DFT results

Crystal  Symmetry  Method  Remark  Formation energy [eV per atom]
CuAuPt₄  P4/mmm  r2SCAN+rVV10  -  -0.03
SnCu₃Ca₂  R-3m  DFT (r2SCAN)  -  -0.22
Al₂Ga₃LuP₆  P3m1  DFT-PBEsol  -  -0.51
SnPt₂Ca₂  Immm  DFT-PBEsol  -  -0.91
K₂TeCl₄  I4/mmm  vdW-DF2  -  -1.56
ZnCdMg₂O₄  R3m  DFT (LDA)  doubtful: it includes the strain energy of another functional's geometry  -2.25
TiMg₂GeO₆  C2/m  SCAN+rVV10  -  -2.80
AlFe₂MoN  P4/mmm  mBEEF  -  -0.26
HgMg₃SSe₃  Amm2  DFT-PBEsol  -  -0.98
Cd₃PClI₂  Pm  AM05  -  -0.52
ZrSc₂N₃  I4/mmm  SevenNet-l3i5 (machine-learned potential)  -  -1.91
Ca₄Sr₂Te₃Se₃  C2/m  MACE-MPA-0 (machine-learned potential)  -  -1.85
Rb₂TeS₂  Cmc2₁  PET-OMAD-S+D3(BJ) (machine-learned potential)  -  -0.96
caesium hexafluorobromate  R-3m  mBEEF  -  -1.65
SnPtMg₂  P6₃/mmc  r2SCAN-L  -  -0.52
Zr3TiNb2N6  C2/m  r2SCAN+D3(BJ)  -  -1.72
Sn₂GaMgBa  I-4m2  hybrid DFT (HSE06)  doubtful: it includes the strain energy of another functional's geometry  -0.43
Ti₃Te  Pm-3m  hybrid DFT (HSE06)  doubtful: it includes the strain energy of another functional's geometry  -0.35
InCuMg  I4mm  hybrid DFT (HSE06)  doubtful: it includes the strain energy of another functional's geometry  -0.05
Ta₂Mg₂O₇  Fd-3m  r2SCAN+D3(BJ)-ATM  -  -2.94
In3Ga2P2Bi3  C2  DFT (r2SCAN)  -  -0.16
Ba6ZrSe8  Fm-3m  DFT-PBEsol  -  -1.91
OsNbLiGe  F-43m  hybrid DFT (HSE06)  -  -0.50
PdV  P4/nmm  PET-OMat-S (machine-learned potential)  -  -0.19